First-principles data

Formula; Case; Method; Remark; Breaking Cl-Si bond distance at the TS [Å]; Imaginary frequency of the transition state (magnitude, rigid slab) [cm^-1]; Bader charge on the adsorbate in the transition state (net) [e]; Zero-point energy contribution to the forward activation barrier [eV]
the reaction SiH2Cl2* → SiH2Cl* + Cl* on Si-terminated tetragonal WSi2(112) precovered with 12.9 O per nm²; 1.24 nm² cell; rev-vdW-DF2; "the barrier may be too high, as the path starts above the reactants' lowest state; the surface itself rearranges; the layer rearranges into a higher form than its reference, and a lower one may exist; may include a further rebuilding of the surface"; 2.41; 174; -0.25; -0.03